Compound & Symmetry & System & measured & Method & Remark & Result \\
\hline
barium zirconium lead oxide (Ba₂ZrPbO₆) & Fm3̄m & -1% biaxial strain in the (111) plane & - & MACE-MPA-0 (machine-learned potential) & - & elastic strain energy 2.282 meV/atom; average in-plane normal stress (+ tensile, − compressive) -2.322 GPa \\
zinc oxide (ZnO) & F4̄3m & - & band gap = 3.27 eV (zinc blende) & GW (G0W0@PBE) & - & calculated bandgap 1.50 eV \\
fcc Ir & Fm3̄m & at 8 GPa & Ir (fcc, Fm-3m) at ambient pressure: melting point = 2454 °C & r2SCAN & - & electronic DOS in a window of about ±0.2 eV centered on the Fermi energy 0.852 states/eV per atom; average vF 8.406 10⁵ m/s; melting temperature 2734 K \\
MoSeTe & - & isolated sheet & - & PBEsol & doubtful & electron affinity (EA) 4.14 eV \\